Computed values

[r2SCAN+U] Rb4NaPu3O12 in C2/m: average Bader volume per Rb atom = 23.0 Å^3, average Bader volume per Na atom = 9.0 Å^3, average Bader volume per Pu atom = 13.6 Å^3, average Bader volume per O atom = 15.1 Å^3
[r2SCAN] tantalum germanide Ta2Ge in No. 62: average Bader volume per Ta atom = 16.2 Å^3, average Bader volume per Ge atom = 18.2 Å^3
[r2SCAN] intermetallic Pt12ZnIn3 in No. 123: average Bader volume per Pt atom = 17.1 Å^3, average Bader volume per Zn atom = 9.8 Å^3, average Bader volume per In atom = 12.7 Å^3
[r2SCAN+rVV10] yttrium(III) telluride (Y2Te3) in No. 70: average Bader volume per Y atom = 16.3 Å^3, average Bader volume per Te atom = 46.7 Å^3
[r2SCAN] titanium cobalt boride Ti3Co5B2 in No. 127: average Bader volume per Ti atom = 9.2 Å^3, average Bader volume per Co atom = 12.8 Å^3, average Bader volume per B atom = 8.2 Å^3
[r2SCAN] Mg2TiRh3 in P4/mmm: average Bader volume per Mg atom = 5.2 Å^3, average Bader volume per Ti atom = 9.1 Å^3, average Bader volume per Rh atom = 22.9 Å^3
[r2SCAN] YCoAl in Pnma: average Bader volume per Y atom = 15.6 Å^3, average Bader volume per Co atom = 24.5 Å^3, average Bader volume per Al atom = 13.8 Å^3
[r2SCAN] intermetallic Ba8RhIn2 in No. 12: average Bader volume per Ba atom = 37.3 Å^3, average Bader volume per Rh atom = 48.5 Å^3, average Bader volume per In atom = 63.1 Å^3